{"formula": "Ga2In2LiAs3Se2", "sg": "I-4m2", "xc": "r2SCAN+rVV10", "shear modulus [GPa]": 26, "E [GPa]": 67}
{"formula": "MnAs2O6", "sg": "P-31m", "xc": "DFT (r2SCAN)", "shear modulus [GPa]": 75, "E [GPa]": 194}
{"formula": "UTh3C4", "sg": "Cmmm", "xc": "DFT (PBEsol)", "shear modulus [GPa]": 74, "E [GPa]": 190}
{"formula": "AlYSi", "sg": "I4_1md", "xc": "DFT (r2SCAN)", "shear modulus [GPa]": 61, "E [GPa]": 149}
{"formula": "Ba2SrH6", "sg": "P-62m", "xc": "DFT (r2SCAN)", "shear modulus [GPa]": 25, "E [GPa]": 61}
{"formula": "Al18Mg5Na2O32F2", "sg": "R-3m", "xc": "DFT (r2SCAN)", "shear modulus [GPa]": 59, "E [GPa]": 154}
{"formula": "YSi", "sg": "Cmcm", "xc": "r2SCAN+rVV10", "shear modulus [GPa]": 58, "E [GPa]": 142}
{"formula": "LaPd6Sn", "sg": "Fm-3m", "xc": "DFT (r2SCAN)", "shear modulus [GPa]": 50, "E [GPa]": 133}
{"formula": "Si5O25As6", "sg": "P-31c", "xc": "DFT (r2SCAN)", "shear modulus [GPa]": 51, "E [GPa]": 127}
{"formula": "SnAu4Pd5", "sg": "Cmmm", "xc": "DFT (PBEsol)", "shear modulus [GPa]": 46, "E [GPa]": 129}
{"formula": "Ba3Tl2O4", "sg": "R-3m", "xc": "DFT (r2SCAN)", "shear modulus [GPa]": 14, "E [GPa]": 38}
{"formula": "Nb2Zr2C3As", "sg": "P6_3/mmc", "xc": "DFT (r2SCAN)", "shear modulus [GPa]": 141, "E [GPa]": 349}
{"formula": "AlPd2O6", "sg": "Pbcn", "xc": "DFT (r2SCAN)", "shear modulus [GPa]": 111, "E [GPa]": 283}
{"formula": "Sc5O4N2", "sg": "P-3m1", "xc": "DFT (r2SCAN)", "shear modulus [GPa]": 94, "E [GPa]": 239}
{"formula": "Na2Rb", "sg": "P6_3/mmc", "xc": "DFT (r2SCAN)", "shear modulus [GPa]": 3, "E [GPa]": 7}
{"formula": "BeNi2Si2", "sg": "P-3m1", "xc": "DFT (r2SCAN)", "shear modulus [GPa]": 107, "E [GPa]": 270}
{"formula": "Co2Fe3Y", "sg": "P6/mmm", "xc": "DFT (r2SCAN)", "shear modulus [GPa]": 64, "E [GPa]": 167}
{"formula": "BeCoLa", "sg": "P4/nmm", "xc": "DFT (r2SCAN)", "shear modulus [GPa]": 13, "E [GPa]": 35}
{"formula": "chalcopyrite lithium indium telluride", "sg": "I-42d", "xc": "DFT (r2SCAN)", "shear modulus [GPa]": 12, "E [GPa]": 31}
{"formula": "CuIr7Ge8", "sg": "Pm", "xc": "DFT (r2SCAN)", "shear modulus [GPa]": 74, "E [GPa]": 195}
{"formula": "spinel Al2HgS4", "xc": "DFT (r2SCAN)", "shear modulus [GPa]": 35, "E [GPa]": 93}
{"formula": "LiInHfS4", "sg": "P4122", "xc": "r2SCAN+rVV10", "shear modulus [GPa]": 25, "E [GPa]": 65}
{"formula": "SnZrO3", "sg": "P2_1/c", "xc": "DFT (r2SCAN)", "shear modulus [GPa]": 34, "E [GPa]": 79}
{"formula": "post-perovskite IrNaO3", "xc": "DFT (r2SCAN)", "shear modulus [GPa]": 57, "E [GPa]": 146}
{"formula": "Ag3Sb", "sg": "P63/mmc", "xc": "DFT (r2SCAN)", "shear modulus [GPa]": 18, "E [GPa]": 51}
{"formula": "Sn2WO5", "sg": "P21/c", "xc": "r2SCAN+rVV10", "shear modulus [GPa]": 18, "E [GPa]": 45}
{"formula": "Ba3Sc2O5F2", "sg": "I4/mmm", "xc": "DFT (r2SCAN)", "shear modulus [GPa]": 46, "E [GPa]": 120}
{"formula": "Li3FeO4", "sg": "P2/c", "xc": "r2SCAN+U", "shear modulus [GPa]": 77, "E [GPa]": 184}
{"formula": "CdAl", "sg": "P-3m1", "xc": "r2SCAN+rVV10", "shear modulus [GPa]": 25, "E [GPa]": 67}
{"formula": "MoKO3F", "sg": "P2_1/m", "xc": "DFT (r2SCAN)", "shear modulus [GPa]": 16, "E [GPa]": 42}
{"formula": "SbO5SF", "sg": "P2_1/c", "xc": "r2SCAN+rVV10", "shear modulus [GPa]": 28, "E [GPa]": 71}
{"formula": "Nb31HfGe15B", "sg": "Cm", "xc": "DFT (r2SCAN)", "shear modulus [GPa]": 101, "E [GPa]": 256}